DFT results

CrHf4 (I4/m); HSE12s; average volume per atom 20.7 Å³/atom
Au7Ni (Fm-3m); EAM (force field); average volume per atom 16.3 Å³/atom